Calculated properties

When the gas-phase proton-transfer reaction NbBr5 + HI → NbBr4I + HBr is calculated with ωB97M-V//ωB97X-D3(BJ), the Eckart tunneling factor at the highest transition state (100 °C) is 1.2, the Eckart tunneling factor at the highest transition state (200 °C) is 1.1, the Eckart tunneling factor at the highest transition state (300 °C) is 1.1 and the Eckart tunneling factor at the highest transition state (400 °C) is 1.1.
We ran ωB97M-V//ωB97X-D3(BJ) on the gas-phase reaction HfCpCl3 + B(OH)(OSiH3)2 → Hf(OB(OSiH3)2)CpCl2 + HCl (second reactant: a molecular model of boron's hydroxyl; surface modeled: silica) and found that its Eckart tunneling factor at the highest transition state (100 °C) is 1.1, its Eckart tunneling factor at the highest transition state (200 °C) is 1, its Eckart tunneling factor at the highest transition state (300 °C) is 1 and its Eckart tunneling factor at the highest transition state (400 °C) is 1.
When the gas-phase reaction SiCl(CH3)3 + Si(OH)(OSiH3)3 → Si(OH)(CH3)3 + SiCl(OSiH3)3 (second reactant: a molecular model of a lone silanol; surface modeled: silica) is calculated with ωB97M-V//ωB97X-D3(BJ), the Eckart tunneling factor at the highest transition state (100 °C) is 1, the Eckart tunneling factor at the highest transition state (200 °C) is 1, the Eckart tunneling factor at the highest transition state (300 °C) is 1 and the Eckart tunneling factor at the highest transition state (400 °C) is 1.
When the gas-phase reaction HfCpCl3 + Si(NH2)4 → Hf(NHSi(NH2)3)CpCl2 + HCl (second reactant: a molecular model of an amino group; surface modeled: silicon nitride) is calculated with ωB97M-V//ωB97X-D3(BJ) (remark: another of the model's groups binds in the highest saddle, which may lie too low), the Eckart tunneling factor at the highest transition state (100 °C) is 1, the Eckart tunneling factor at the highest transition state (200 °C) is 1, the Eckart tunneling factor at the highest transition state (300 °C) is 1 and the Eckart tunneling factor at the highest transition state (400 °C) is 1.
We ran ωB97M-V//ωB97X-D3(BJ) on gas-phase SiH2Cl2 activation by Mo(CO)5 through oxidative addition to yield Mo(SiH2Cl)Cl(CO)5 and found that its Eckart tunneling factor at the highest transition state (100 °C) is 1, its Eckart tunneling factor at the highest transition state (200 °C) is 1, its Eckart tunneling factor at the highest transition state (300 °C) is 1 and its Eckart tunneling factor at the highest transition state (400 °C) is 1.
We ran ωB97M-V//ωB97X-D3(BJ) on the gas-phase silylation reaction ZnCl2 + SiH4 → Zn(SiH3)Cl + HCl and found that its Eckart tunneling factor at the highest transition state (100 °C) is 2.5, its Eckart tunneling factor at the highest transition state (200 °C) is 1.7, its Eckart tunneling factor at the highest transition state (300 °C) is 1.4 and its Eckart tunneling factor at the highest transition state (400 °C) is 1.3.
When the gas-phase silylation reaction SiCl(CH3)3 + Si2H6 → CH3Si(CH3)2SiH3 + SiH3Cl is calculated with ωB97M-V//ωB97X-D3(BJ), the Eckart tunneling factor at the highest transition state (100 °C) is 1.1, the Eckart tunneling factor at the highest transition state (200 °C) is 1, the Eckart tunneling factor at the highest transition state (300 °C) is 1 and the Eckart tunneling factor at the highest transition state (400 °C) is 1.
When the ligand-exchange pathway from WO2Cl2 + AlH3 to WH(O)2Cl + AlH2Cl in the gas phase is calculated with ωB97M-V//ωB97X-D3(BJ), the Eckart tunneling factor at the highest transition state (100 °C) is 1, the Eckart tunneling factor at the highest transition state (200 °C) is 1, the Eckart tunneling factor at the highest transition state (300 °C) is 1 and the Eckart tunneling factor at the highest transition state (400 °C) is 1.